Calculated properties

When the gas-phase dissociative ionization e⁻ + MoCp2Br → MoCp2⁺ + Br + 2 e⁻ is calculated with B2GP-PLYP-D3(BJ)//ωB97X-D3(BJ) (remark: not checked against measurements), the thermochemical threshold energy at 0 K is 9.05 eV.

We ran B2GP-PLYP-D3(BJ)//ωB97X-D3(BJ) on the electron-induced dipolar dissociation of gaseous RuI(CO)3 into I⁻ and Ru(CO)3⁺ (remark: not checked against measurements) and found that its thermochemical threshold energy at 0 K is 7.22 eV.